DFT results

Q: What does r²SCAN with HSE06 band edges give for Y deposited on AlGaAs2(001) (remark: this method failed a lab check: a barrier's change between two contacts on one III–V crystal; this method failed a lab check: a barrier's change between two nitrides or other such compounds on Si or Ge)?
A: The ΦBn is 0.34 eV and the ΦBp is 1.40 eV.

Q: What does r²SCAN+rVV10 with HSE06 band edges give for the cubic Laves phase YRh2(100)/tetragonal K2MgH4(001) contact (remark: this method failed a lab check: a barrier's change between two metals on one substrate)?
A: The ΦBn is 0.49 eV.

Q: What does r²SCAN with HSE06 band edges give for LaSe deposited on 4H-SiC(0001) (remark: this method failed its lab check)?
A: The ΦBn is 1.36 eV and the ΦBp is 1.78 eV.

Q: What does r²SCAN+rVV10 with HSE06 band edges give for Pt(111)/single-layer BiOBr (remark: this method failed a lab check: a barrier's change between two contacts, against spectra)?
A: The ΦBn is 0.055 eV.

Task: estimate the r²SCAN with hybrid band edges result for a SiGe3 channel with an a-Ti0.9Y0.1O1.19N0.51 dielectric (remark: a learned potential made the glass; this method failed its lab check).
Answer: ΔEc (Ti0.9Y0.1O1.19N0.51 relative to SiGe3) 0.53 eV

Task: estimate the r²SCAN+rVV10 with HSE06 band edges result for monolayer Bi2Se3 on Hf(0001) (remark: the sheet didn't stay whole; this method failed a lab check: a barrier's change between two contacts, against spectra).
Answer: ΦBn -0.805 eV

Task: estimate the r²SCAN with HSE06 band edges result for Ho deposited on InGaP2(001) (remark: this method failed a lab check: a barrier's change between two contacts on one III–V crystal; this method failed a lab check: a barrier's change between two nitrides or other such compounds on Si or Ge; 4f levels left out).
Answer: ΦBn 0.27 eV and ΦBp 1.46 eV

Q: What does r²SCAN+rVV10 with HSE06 band edges give for the cubic LaPb3(100)/eulytine-type Bi4Ge3O12(100) contact (remark: this method failed a lab check: a barrier's change between two metals on one substrate)?
A: The ΦBn is 0.89 eV.

Q: What does r²SCAN+rVV10 with HSE06 band edges give for the tetragonal YB4(100)/hexagonal CaAgAs(0001) contact (remark: this method failed a lab check: a barrier's change between two metals on one substrate)?
A: The ΦBn is -0.21 eV and the ΦBp is 0.27 eV.

Task: estimate the r²SCAN with HSE06 band edges result for HfSn deposited on AlGaSb2(110) (remark: this method failed its lab check).
Answer: ΦBn 0.44 eV and ΦBp 0.40 eV

Task: estimate the r²SCAN with HSE06 band edges result for TiSi deposited on In2AsP(001) (remark: this method failed a lab check: a barrier's change between two contacts on one III–V crystal; this method failed a lab check: a barrier's change between two nitrides or other such compounds on Si or Ge).
Answer: ΦBn 0.02 eV and ΦBp 0.73 eV

Task: estimate the r²SCAN+rVV10 with HSE06 band edges result for the Ir(111)/AlPO4(10−12) interface.
Answer: ΦBn 3.61 eV

Task: estimate the r²SCAN+rVV10 with HSE06 band edges result for the cubic FeNi3(111)/rhombohedral Ge4As2Te7(0001) contact (remark: this method failed a lab check: a barrier's change between two metals on one substrate).
Answer: ΦBn 0.03 eV

Task: estimate the r²SCAN with HSE06 band edges result for NbN deposited on β-Ga2O3(-201) (remark: this method failed its lab check).
Answer: ΦBn 0.05 eV and ΦBp 4.14 eV

Task: estimate the r²SCAN with HSE06 band edges result for Ta5Si3 deposited on CdZnTe2(001) (remark: this method failed its lab check).
Answer: ΦBn 1.07 eV and ΦBp 0.40 eV

Task: estimate the r²SCAN+rVV10 with HSE06 band edges result for the rhombohedral Sb(0001)/rhombohedral GeTe(11-20) contact (remark: this method failed a lab check: a barrier's change between two metals on one substrate).
Answer: ΦBn 0.27 eV and ΦBp 0.33 eV

Q: What does r²SCAN+rVV10 with HSE06 band edges give for the rutile-type IrO2(110)/orthorhombic ZnSb(001) contact (remark: this method failed a lab check: a barrier's change between two metals on one substrate)?
A: The ΦBn is 0.70 eV and the ΦBp is -0.12 eV.

Q: What does r²SCAN with hybrid band edges give for a 4H-SiC channel with an a-Al0.7Ta0.3O1.54N0.17 dielectric (remark: a learned potential made the glass; this method failed a lab check: barrier for electrons)?
A: The ΔEc (Al0.7Ta0.3O1.54N0.17 relative to 4H-SiC) is 0.73 eV.

Task: estimate the r²SCAN+rVV10 with HSE06 band edges result for the monoclinic Nb2Se3(10-1)/orthorhombic Bi2S3(100) contact (remark: this method failed a lab check: a barrier's change between two metals on one substrate).
Answer: ΦBn -0.04 eV

Q: What does r²SCAN with hybrid band edges give for a GaN channel with an a-Ba2Sc2O5 dielectric (remark: a learned potential made the glass; this method failed a lab check: barrier for electrons)?
A: The ΔEc (Ba2Sc2O5 relative to GaN) is 1.637 eV.

Q: What does r²SCAN+rVV10 with HSE06 band edges give for W(100)/single-layer BiOBr (remark: this method failed a lab check: a barrier's change between two contacts, against spectra)?
A: The ΦBn is -0.817 eV.

Task: estimate the r²SCAN+rVV10 with HSE06 band edges result for the cubic V3Ge(111)/rhombohedral CrGeTe3(0001) contact (remark: this method failed a lab check: a barrier's change between two metals on one substrate).
Answer: ΦBn 0.23 eV and ΦBp 0.32 eV

Task: estimate the r²SCAN+rVV10 with HSE06 band edges result for I4/mmm WSi2(001) on Pbca PdSe2(001) (remark: this method failed a lab check: a barrier's change between two metals on one substrate).
Answer: ΦBn 0.25 eV

Task: estimate the r²SCAN with hybrid band edges result for a single-layer WS2 channel with an a-Ti0.8B0.2O1.63N0.18 dielectric (remark: a learned potential made the glass; this method failed its lab check).
Answer: ΔEc (Ti0.8B0.2O1.63N0.18 relative to WS2) 0.224 eV

Q: What does r²SCAN+rVV10 with HSE06 band edges give for the cubic Ba3SnO(110)/trigonal SiO2(10-10) contact (remark: this method failed a lab check: a barrier's change between two metals on one substrate)?
A: The ΦBn is 2.51 eV and the ΦBp is 5.35 eV.

Task: estimate the r²SCAN+rVV10 with HSE06 band edges result for the TaN(10-11) [P-6m2]/orthorhombic PbCl2(001) contact (remark: this method failed a lab check: a barrier's change between two metals on one substrate).
Answer: ΦBn 0.56 eV

Q: What does r²SCAN with HSE06 band edges give for YSi deposited on InAlP2(001) (remark: this method failed a lab check: a barrier's change between two contacts on one III–V crystal; this method failed a lab check: a barrier's change between two nitrides or other such compounds on Si or Ge)?
A: The ΦBn is 0.90 eV.

Task: estimate the r²SCAN with hybrid band edges result for amorphous Sr0.8Mg0.2O1 on 4H-SiC (remark: a learned potential made the glass; this method failed a lab check: barrier for electrons).
Answer: ΔEc (Sr0.8Mg0.2O1 relative to 4H-SiC) -0.021 eV

Task: estimate the r²SCAN+rVV10 with HSE06 band edges result for the cubic HfW2(100)/orthorhombic Cd2GeAs4(001) contact (remark: this method failed a lab check: a barrier's change between two metals on one substrate).
Answer: ΦBn 0.46 eV and ΦBp 0.27 eV

Task: estimate the r²SCAN+rVV10 with HSE06 band edges result for the Fe2P-type Pd2Si(10-10)/cubic GeTe(100) contact (remark: this method failed a lab check: a barrier's change between two metals on one substrate).
Answer: ΦBn 0.32 eV and ΦBp -0.06 eV

Task: estimate the r²SCAN with hybrid band edges result for a 4H-SiC channel with an a-Ga0.5Ge0.5O1.5N0.17 dielectric (remark: a learned potential made the glass; this method failed a lab check: barrier for electrons).
Answer: ΔEc (Ga0.5Ge0.5O1.5N0.17 relative to 4H-SiC) -0.643 eV

Task: estimate the r²SCAN with hybrid band edges result for a single-layer WS2 channel with an a-Ti0.8Hf0.2O2 dielectric (remark: a learned potential made the glass; this method failed its lab check).
Answer: ΔEc (Ti0.8Hf0.2O2 relative to WS2) 0.119 eV